Calculated properties

When the Y–Nb complex (YZr–NbZr) in monoclinic ZrO2 (charge +1, spin 1/2, about C1 symmetry, nucleus: O with 3 Zr at 2.07 to 2.19 Å, 2.68 Å from the atom with the most spin) is calculated with PBEsol on HSE06 geometries, the Fermi contact hyperfine coupling a_iso of ¹⁷O is -6.74 MHz, the ¹⁷O dipolar hyperfine coupling T (A∥ = a_iso + 2T) is -14.2 MHz, the electric quadrupole interaction constant eQV_zz/h of O-17 is 1.12 MHz and the local spin population from Voronoi analysis is 0.092 electrons.
When an ordered monolayer of the thiol C11H22S (R-SH → RS* + ½ H2, R = undec-10-enyl) on adsorbate-free RuAl(110) (molecules packed at 3.99 per nm², 1 to a cell) is calculated with r2SCAN+rVV10 on rev-vdW-DF2 geometries (remark: this kind of calculation missed its lab check; r2SCAN+rVV10's magnetism here may be an artefact; such changes were mostly too negative), the coating-induced work function change is -0.96 eV.
We ran DFT (r2SCAN) on the vacancy–S complex (VO–SO) in m-HfO2 (3-fold Hf-coordinated O site (mean distance 2.08 Å) and 3-fold Hf-coordinated O site (mean distance 2.08 Å), total magnetic moment 1 μB for q = +1 and 0 μB for q = 0, metastable configuration for q = 0) (remark: the host also self-traps holes; such values missed their lab check) and found that its emission FWHM at 0 K for hole capture in charge state 0 is 0.45 eV.
We ran HSE06 ΔSCF on r2SCAN+rVV10 geometries on an N atom (in C9H17N2Zr; bonded to 2 C and Zr, and to Ga of the surface) of the adsorbed product of the step O-H* + ZrCp(NMe2)3 → O-Zr(C5H5)(NMe2)2* + HNMe2 on hydroxylated β-Ga2O3(010), with 5.8 terminal OH and 5.8 bridging OH per nm² (coverage 0.73 per nm²) (remark: its lab check passed, but had no case like this; the product may have lower forms) and found that its N 1s binding energy (referenced to the vacuum level of the adsorbate-free surface, calibrated to one measured line) is 402.95 eV.
When an O atom (bonded to 1 Ga and 2 Zn; to 2 Ga and 2 Zn without the defect; 2.35 Å from the defect) at an O vacancy (charge +2; the missing O was bonded to 2 Ga and 2 Zn; nearest metals Ga at 2.1 Å, Zn at 2.2 Å, Ga at 2.4 Å, Ga at 3.5 Å and Zn at 3.5 Å) in a-Ga-Zn-O (cation ratio Ga:Zn = 2:1) is calculated with DFT (r2SCAN) (remark: such values missed their lab check; a learned potential made the glass; includes a lasting rearrangement of the glass; the sign means little, as η is near 1), the electric quadrupole coupling constant C_Q of the O-17 nucleus is 4.06 MHz and the EFG asymmetry parameter η is 0.99.
When the reaction Ta-N-H* + AlCl3 → Ta-N-AlCl2* + HCl (next cycle's ligand exchange; following N-H* + TaCl5 → N-TaCl4* + HCl and then N-TaCl4* + NH3 → N-TaCl3(NH2)* + HCl and then N-TaCl3(NH2)* + NH3 → N-TaCl2(NH2)2* + HCl and then N-TaCl2(NH2)2* + NH3 → N-TaCl(NH2)3* + HCl and then N-TaCl(NH2)3* + NH3 → N-Ta(NH2)4* + HCl; the grafted Ta is bonded to one NH of the surface) on (0001) face of β-Si3N4 bearing 6.0 NH2 and 6.0 NH per 100 Å² (1.50 nm² supercell) is calculated with r2SCAN+rVV10 (remark: this method missed its lab check on barriers; a higher saddle may lie on the way; a lower path may exist), the activation energy from an intermediate is 1.37 eV, the barrier height measured from the separated reactants is -1.60 eV and the activation barrier for the reverse reaction, starting from the adsorbed products is 1.03 eV.
When an S atom (bonded to O and Si of the surface) of reacted atomic S (turned into HOS (with OH from the slab, on Si)) on SiO2(0001) (α-quartz, 9.7 geminal silanols/nm²) (surface coverage 0.70 nm⁻²) is calculated with HSE06 ΔSCF on r2SCAN+rVV10 geometries (remark: its lab check passed, but had no case like this; other products may be lower), the S 2p3/2 binding energy (referenced to the vacuum level of the adsorbate-free surface, calibrated to one measured line) is 169.64 eV.
We ran DD-r2SCAN on a vanadium-for-Mg substitution in Mg1 O1 (lowest-energy configuration for each charge state) (remark: the supercell may bias an open shell's anisotropy; not checked against measurements) and found that its formation energy sensitivity to equibiaxial tensile strain in the (001) plane for the defect with charge 0, ∂E_form/∂ε is -35 meV/% and its strain coefficient of the formation energy for uniaxial stress along [110], tension positive, charge state q = 0 is -17 meV/%.